Calculated properties

We ran LDA on HfO2 (polar orthorhombic, No. 29) doped with Mg and Nb on 6.25% and 12.5% of the cation sites respectively (stress-free, one quasi-random Hf26Nb4Mg2O64 cell, single domain, axis 1 the long one and 3 along the polarization as counted from fluorite) (remark: not checked against measurements) and found that its stiffness tensor element c44 is 88 GPa, its stiffness tensor element c55 is 92 GPa and its stiffness tensor element c66 is 132 GPa.